Simulation summary

MeSH adsorbed on bare α-MoO3(010) (coverage 0.77 per nm², intact) was studied in r2SCAN+rVV10 (remark: the gap nearly closes, so it's sensitive to the cell and method), where its surface deformation energy equals 0.01 eV, its energy cost of distorting the adsorbate from its free geometry to its adsorbed geometry equals 0.00 eV, its adsorbate-surface interaction energy E_int at the adsorbed geometry equals -0.35 eV, its nonlocal vdW term of the adsorption energy equals -0.17 eV, its ΔZPE of adsorption equals 0.03 eV and its ω_max of the adsorbate (harmonic) equals 3153 1/cm.
Within r2SCAN+rVV10, N2/(2×1)-O/Mo(110) with half a monolayer of threefold-site O (coverage 0.89 per nm², intact) is found to have a surface deformation energy of 0.19 eV, an energy cost of distorting the adsorbate from its free geometry to its adsorbed geometry of 0.01 eV, an adsorbate-surface interaction energy E_int at the adsorbed geometry of -0.56 eV, a nonlocal vdW term of the adsorption energy of -0.17 eV, a ΔZPE of adsorption of 0.05 eV and an ω_max of the adsorbate (harmonic) of 2228 1/cm.
octafluorocyclobutane adsorbed on a free monolayer of MoS2, with one top S in 16 missing (coverage 0.72 per nm², intact) was studied in r2SCAN+rVV10, where its surface deformation energy equals 0.00 eV, its energy cost of distorting the adsorbate from its free geometry to its adsorbed geometry equals 0.00 eV, its adsorbate-surface interaction energy E_int at the adsorbed geometry equals -0.39 eV and its nonlocal vdW term of the adsorption energy equals -0.31 eV.
Within r2SCAN+rVV10, AlMe2Cl adsorbed on bare amorphous HfO2 (coverage 0.84 per nm², intact) (remark: one small patch, and a learned potential made the glass) is found to have a surface deformation energy of 0.86 eV, an energy cost of distorting the adsorbate from its free geometry to its adsorbed geometry of 1.11 eV, an adsorbate-surface interaction energy E_int at the adsorbed geometry of -5.22 eV and a nonlocal vdW term of the adsorption energy of -0.38 eV.
MoF6 on a β-Si3N4(0001) substrate with NH2 and NH areal densities of 6.0 and 6.0 nm⁻², respectively (coverage 0.67 per nm², intact) was studied in r2SCAN+rVV10 (remark: the gap nearly closes, so it's sensitive to the cell and method; at best metastable, as a reacted form is lower in r2SCAN+rVV10), where its surface deformation energy equals 0.53 eV, its energy cost of distorting the adsorbate from its free geometry to its adsorbed geometry equals 1.11 eV, its adsorbate-surface interaction energy E_int at the adsorbed geometry equals -2.73 eV and its nonlocal vdW term of the adsorption energy equals -0.34 eV.
Within r2SCAN+rVV10, SiHCl3 adsorbed on amorphous Al2O3 with 7.2 OH per nm² (coverage 0.90 per nm², intact) (remark: one small patch, and a learned potential made the glass; the surface is metastable, as it has a lower form; at best metastable, as a reacted form is lower in r2SCAN+rVV10; a bond of the surface opens) is found to have a surface deformation energy of 0.51 eV, an energy cost of distorting the adsorbate from its free geometry to its adsorbed geometry of 1.51 eV, an adsorbate-surface interaction energy E_int at the adsorbed geometry of -3.05 eV, a nonlocal vdW term of the adsorption energy of -0.39 eV, a ΔZPE of adsorption of 0.03 eV and an ω_max of the adsorbate (harmonic) of 2240 1/cm.
Within r2SCAN+rVV10, ZrCp(NMe2)3 adsorbed on bare TiN(100) (coverage 0.86 per nm², intact) is found to have a surface deformation energy of 0.76 eV, an energy cost of distorting the adsorbate from its free geometry to its adsorbed geometry of 2.85 eV, an adsorbate-surface interaction energy E_int at the adsorbed geometry of -6.00 eV and a nonlocal vdW term of the adsorption energy of -1.33 eV.
Within r2SCAN+rVV10, MeSO3H adsorbed on α-cristobalite SiO2(101) with 2.4 OSiMe3 and 2.4 OH per nm² (coverage 0.61 per nm², intact) (remark: distant slab atoms move, so it may depend on the cell's size; one of several forms of this termination) is found to have a surface deformation energy of 0.30 eV, an energy cost of distorting the adsorbate from its free geometry to its adsorbed geometry of 0.10 eV, an adsorbate-surface interaction energy E_int at the adsorbed geometry of -1.21 eV and a nonlocal vdW term of the adsorption energy of -0.39 eV.
BMe3 adsorbed on Ru(0001), with a full layer of H in fcc hollows (coverage 0.99 per nm², intact) was studied in r2SCAN+rVV10, where its surface deformation energy equals 0.00 eV, its energy cost of distorting the adsorbate from its free geometry to its adsorbed geometry equals 0.03 eV, its adsorbate-surface interaction energy E_int at the adsorbed geometry equals -0.46 eV and its nonlocal vdW term of the adsorption energy equals -0.35 eV.
Within r2SCAN+rVV10, HNCO on clean Cu(111) (coverage 1.14 per nm², intact) is found to have a surface deformation energy of 0.12 eV, an energy cost of distorting the adsorbate from its free geometry to its adsorbed geometry of 3.12 eV, an adsorbate-surface interaction energy E_int at the adsorbed geometry of -3.69 eV, a nonlocal vdW term of the adsorption energy of -0.25 eV, a ΔZPE of adsorption of 0.04 eV and an ω_max of the adsorbate (harmonic) of 3370 1/cm.
Within r2SCAN+rVV10, CF3 on clean W(110) (coverage 0.88 per nm², intact) (remark: at best metastable, as a reacted form is lower in r2SCAN+rVV10) is found to have a surface deformation energy of 0.08 eV, an energy cost of distorting the adsorbate from its free geometry to its adsorbed geometry of 0.92 eV, an adsorbate-surface interaction energy E_int at the adsorbed geometry of -3.61 eV, a nonlocal vdW term of the adsorption energy of -0.29 eV, a ΔZPE of adsorption of 0.00 eV and an ω_max of the adsorbate (harmonic) of 1141 1/cm.
CH4 adsorbed on Si(111), with one CH3 on each top Si atom (coverage 0.87 per nm², intact) was studied in r2SCAN+rVV10, where its surface deformation energy equals 0.00 eV, its energy cost of distorting the adsorbate from its free geometry to its adsorbed geometry equals 0.00 eV, its adsorbate-surface interaction energy E_int at the adsorbed geometry equals -0.10 eV, its nonlocal vdW term of the adsorption energy equals -0.07 eV, its ΔZPE of adsorption equals 0.02 eV and its ω_max of the adsorbate (harmonic) equals 3147 1/cm.
Within r2SCAN+rVV10, SiH3(NEt2) adsorbed on Si0.5Ge0.5(100)-(2×1), with one H on each dimer atom (coverage 0.82 per nm², intact) (remark: one random arrangement of the alloy) is found to have a surface deformation energy of 0.00 eV, an energy cost of distorting the adsorbate from its free geometry to its adsorbed geometry of 0.05 eV, an adsorbate-surface interaction energy E_int at the adsorbed geometry of -0.51 eV and a nonlocal vdW term of the adsorption energy of -0.35 eV.
RuO4/RuO2(110), clean surface (coverage 0.85 per nm², intact) was studied in r2SCAN+rVV10 (remark: the slab's magnetism is unchecked; the slab's magnetism is probably much exaggerated), where its surface deformation energy equals 0.33 eV, its energy cost of distorting the adsorbate from its free geometry to its adsorbed geometry equals 0.63 eV, its adsorbate-surface interaction energy E_int at the adsorbed geometry equals -3.73 eV, its nonlocal vdW term of the adsorption energy equals -0.44 eV, its ΔZPE of adsorption equals 0.00 eV and its ω_max of the adsorbate (harmonic) equals 945 1/cm.
SiCl4 adsorbed on fluorinated β-Ga2O3(010), with 2.9 terminal F and 8.7 bridging F per nm² (coverage 0.73 per nm², intact) was studied in r2SCAN+rVV10 (remark: the surface is metastable, as it has a lower form; at best metastable, as a reacted form is lower in r2SCAN+rVV10), where its surface deformation energy equals 0.69 eV, its energy cost of distorting the adsorbate from its free geometry to its adsorbed geometry equals 1.32 eV, its adsorbate-surface interaction energy E_int at the adsorbed geometry equals -2.79 eV, its nonlocal vdW term of the adsorption energy equals -0.44 eV, its ΔZPE of adsorption equals 0.03 eV and its ω_max of the adsorbate (harmonic) equals 600 1/cm.
RuO4 on 1 ML OH-capped 4H-SiC(0001) (one OH atop each top Si) (coverage 1.02 per nm², intact) was studied in r2SCAN+rVV10 (remark: the gap nearly closes, so it's sensitive to the cell and method; an idealized termination), where its surface deformation energy equals 0.03 eV, its energy cost of distorting the adsorbate from its free geometry to its adsorbed geometry equals 0.01 eV, its adsorbate-surface interaction energy E_int at the adsorbed geometry equals -0.44 eV, its nonlocal vdW term of the adsorption energy equals -0.23 eV, its ΔZPE of adsorption equals 0.02 eV and its ω_max of the adsorbate (harmonic) equals 985 1/cm.
MoOCl4 on the Co(0001) surface covered by one monolayer of H occupying fcc threefold hollows (coverage 1.19 per nm², intact) was studied in r2SCAN+rVV10, where its surface deformation energy equals 0.03 eV, its energy cost of distorting the adsorbate from its free geometry to its adsorbed geometry equals 0.08 eV, its adsorbate-surface interaction energy E_int at the adsorbed geometry equals -1.14 eV, its nonlocal vdW term of the adsorption energy equals -0.53 eV, its ΔZPE of adsorption equals 0.00 eV and its ω_max of the adsorbate (harmonic) equals 1063 1/cm.
Within r2SCAN+rVV10, atomic F adsorbed on GaN(0001), with three F for every four top Ga atoms (coverage 0.95 per nm²) (remark: a self-trapped state could be lower; the gap nearly closes, so it's sensitive to the cell and method; the slab has an unscreened polarization field; a bond of the surface opens) is found to have a surface deformation energy of 1.23 eV, an adsorbate-surface interaction energy E_int at the adsorbed geometry of -4.12 eV, a nonlocal vdW term of the adsorption energy of -0.15 eV, a ΔZPE of adsorption of 0.05 eV and an ω_max of the adsorbate (harmonic) of 396 1/cm.
EtNH2 adsorbed on bare NiSi(010), in the setting Pnma, whose b is the shortest axis (coverage 0.89 per nm², intact) was studied in r2SCAN+rVV10 (remark: the thin slab distorts; the surface is metastable, as it has a lower form), where its surface deformation energy equals 0.05 eV, its energy cost of distorting the adsorbate from its free geometry to its adsorbed geometry equals 0.06 eV, its adsorbate-surface interaction energy E_int at the adsorbed geometry equals -1.85 eV and its nonlocal vdW term of the adsorption energy equals -0.32 eV.
Ru(EtCp)2 adsorbed on bare Ir(111) (coverage 0.98 per nm², intact) was studied in r2SCAN+rVV10 (remark: partly dissociated, with a bond stretched by over 18%; at best metastable, as a reacted form is lower in r2SCAN+rVV10), where its surface deformation energy equals 0.10 eV, its energy cost of distorting the adsorbate from its free geometry to its adsorbed geometry equals 2.05 eV, its adsorbate-surface interaction energy E_int at the adsorbed geometry equals -3.52 eV and its nonlocal vdW term of the adsorption energy equals -1.00 eV.
Within r2SCAN+rVV10, CpH adsorbed on bare RuAl(110) (coverage 1.00 per nm², intact) is found to have a surface deformation energy of 0.22 eV, an energy cost of distorting the adsorbate from its free geometry to its adsorbed geometry of 1.57 eV, an adsorbate-surface interaction energy E_int at the adsorbed geometry of -4.05 eV and a nonlocal vdW term of the adsorption energy of -0.50 eV.
Within r2SCAN+rVV10, RuO4 on fluorinated m-ZrO2(-111), surface F density 18.0 × 10¹⁴ cm⁻² (coverage 0.75 per nm², intact) (remark: the surface is metastable, as it has a lower form) is found to have a surface deformation energy of 0.27 eV, an energy cost of distorting the adsorbate from its free geometry to its adsorbed geometry of 0.03 eV, an adsorbate-surface interaction energy E_int at the adsorbed geometry of -0.97 eV, a nonlocal vdW term of the adsorption energy of -0.34 eV, a ΔZPE of adsorption of 0.03 eV and an ω_max of the adsorbate (harmonic) of 1001 1/cm.
Within r2SCAN+rVV10, NH adsorbed at the bare (101) facet of anatase-phase TiO2 (coverage 0.86 per nm², intact) (remark: a bond of the surface opens) is found to have a surface deformation energy of 2.62 eV, an energy cost of distorting the adsorbate from its free geometry to its adsorbed geometry of 0.01 eV, an adsorbate-surface interaction energy E_int at the adsorbed geometry of -4.47 eV, a nonlocal vdW term of the adsorption energy of -0.12 eV, a ΔZPE of adsorption of 0.24 eV and an ω_max of the adsorbate (harmonic) of 3384 1/cm.